{"formula": "Pd2GeAl", "sg": "C222", "xc": "BLYP", "density of electronic states g(E) within roughly 0.2 eV on either side of the Fermi level [states/eV per atom]": 0.447, "Fermi-surface average of v_F [10⁵ m/s]": 5.997}